Computed values

Q: What does DFT (r2SCAN) give for AgCdVO4 (space group Cmcm)?
A: The magnetic moment is 0.0 μB/atom.

Q: What does r2SCAN+U give for TaCrO$_{4}$ (space group I4$_{1}$md)?
A: The magnetic moment is 0.0 μB/atom.

Task: estimate the DFT (r2SCAN) result for Cr$_{22}$WC$_{6}$ (space group Fm$\bar{3}$m).
Answer: magnetic moment 0.0 μB/atom

Task: estimate the DFT (r2SCAN) result for AlSe$_{2}$H (space group Pca2$_{1}$).
Answer: magnetic moment 0.0 μB/atom

Q: What does DFT (r2SCAN) give for ordered Ba$_{0.5}$Sr$_{0.5}$O (space group Fd$\bar{3}$m)?
A: The magnetic moment is 0.0 μB/atom.

Task: estimate the DFT (r2SCAN) result for trirutile MgSb$_{2}$O$_{6}$.
Answer: magnetic moment 0.0 μB/atom

Task: estimate the DFT (r2SCAN) result for FeNiPt6 (space group P4/mmm).
Answer: magnetic moment 0.8 μB/atom

Q: What does DFT (r2SCAN) give for ErMn<sub>2</sub>Ge<sub>2</sub> (space group I4/mmm, no. 139) (remark: 4f moments left out)?
A: The magnetic moment is 0.0 μB/atom.

Task: estimate the DFT (r2SCAN) result for Sc$_{3}$CO$_{2}$ (space group C2/m).
Answer: magnetic moment 0.0 μB/atom

Q: What does r2SCAN+rVV10 give for InYSe$_{2}$ (space group R$\bar{3}$m)?
A: The magnetic moment is 0.0 μB/atom.

Q: What does hybrid DFT (HSE06) give for PtAs$_{2}$ (space group C2/c)?
A: The magnetic moment is 0.0 μB/atom.

Q: What does DFT (r2SCAN) give for Pd$_{5}$Ni$_{3}$ (space group P4/mmm)?
A: The magnetic moment is 0.6 μB/atom.

Task: estimate the DFT (r2SCAN) result for In$_{4}$K (space group I4/mmm).
Answer: magnetic moment 0.0 μB/atom

Task: estimate the DFT (r2SCAN) result for YUS2 (space group R-3m).
Answer: magnetic moment 0.7 μB/atom

Q: What does DFT (r2SCAN) give for CuNi3O6 (space group Cmmm)?
A: The magnetic moment is 0.1 μB/atom.

Q: What does r2SCAN+rVV10 give for GaSb-I?
A: The magnetic moment is 0.0 μB/atom.

Task: estimate the r2SCAN+rVV10 result for Ga4Sn3O12 (space group P-1).
Answer: magnetic moment 0.0 μB/atom

Q: What does DFT (r2SCAN) give for CdNaRbO$_{2}$ (space group C2/c)?
A: The magnetic moment is 0.0 μB/atom.

Q: What does DFT (r2SCAN) give for Al$_{2}$ZnMo (space group I4/mmm)?
A: The magnetic moment is 0.0 μB/atom.

Task: estimate the r2SCAN+rVV10 result for In3Se (space group R-3m).
Answer: magnetic moment 0.0 μB/atom

Task: estimate the DFT (r2SCAN) result for Ti$_{2}$CN (space group P4/mmm).
Answer: magnetic moment 0.0 μB/atom

Task: estimate the DFT (r2SCAN) result for GaMgCe (space group P$\bar{6}$2m) (remark: the magnetic order is undecided).
Answer: magnetic moment 0.0 μB/atom

Task: estimate the DFT (r2SCAN) result for Sr2InOsO6 (space group P21/c).
Answer: magnetic moment 0.0 μB/atom

Task: estimate the hybrid DFT (HSE06) result for MnKI$_{3}$ (space group P2$_{1}$/c).
Answer: magnetic moment 0.0 μB/atom